Simulation summary

the reaction CH3CHCH2* → CH3CHCH* + H* on Ru(0001) / harmonic transition-state theory on rev-vdW-DF2 (remark: this method missed its lab check on barriers) / log10 k_fwd (s⁻¹) at 200 °C: 11.6 / log10 k_fwd (s⁻¹) at 300 °C: 11.9 / log10 k_fwd (s⁻¹) at 400 °C: 12.1 / base-10 logarithm of the per-site reverse rate constant in s⁻¹ at 300 °C and unit coverages: 7.7 / log10 γ at 300 °C, γ = reaction probability per gas-surface collision: 0.0